Calculated properties

[LAK on r2SCAN geometries] Ga-site-doped GaP (F-43m) with 7.7×10²⁰ Sn atoms per cm³ (3.12% of that sublattice), neutral dopants on a regular lattice, r2SCAN cell of the dopant-free crystal, SOC off (remark: the same calculation in HSE06 missed its lab check): optical mass for the same number of electrons added to the frozen bands of the undoped host = 0.443 m_e, bare plasma energy for the same number of electrons in the rigid bands of the undoped host = 1.55 eV
[TASK on r2SCAN geometries] SiC (polytype 3C, space group F-43m, dopant Se, C-site dopant occupancy 3.12%, concentration 1.5×10²¹ cm⁻³), neutral dopants on a regular lattice, r2SCAN cell of the dopant-free crystal, SOC off (remark: the same calculation in HSE06 missed its lab check): optical mass for the same number of electrons added to the frozen bands of the undoped host = 0.385 m_e, bare plasma energy for the same number of electrons in the rigid bands of the undoped host = 3.29 eV
[DFT-r2SCAN] Si3Ge (P-4m2) with In on 0.521% of the Si sites (1.9×10²⁰ cm⁻³), ordered alloy, periodic array of neutral dopants, site beside 2 Si and 2 Ge, at the undoped r2SCAN lattice, site symmetry mm2, no spin-orbit coupling (remark: the same calculation in HSE06 missed its lab check; another form is close in energy, and other methods may prefer it): optical effective mass of the undoped host at the same hole concentration in the rigid-band approximation = 0.315 m_e, unscreened free-carrier plasma energy from rigid emptying of the undoped host's valence bands to the same hole concentration = 0.908 eV